DFT results

Task: estimate the PBEsol on HSE06 geometries result for a vacancy on the aluminum sublattice in theta-alumina (charge 0, spin 3/2, on the Al site with 4 O at a mean 1.77 Å, about C2 symmetry, nucleus: Al with 6 O at 1.82 to 1.95 Å, part of the defect, 3.58 Å from the atom with the most spin) (remark: the ground state is unsure; the isotropic part lacks core polarization).
Answer: isotropic ²⁷Al hyperfine coupling a -6.98 MHz and axial ²⁷Al hyperfine coupling b (A∥ = a + 2b) 0.23 MHz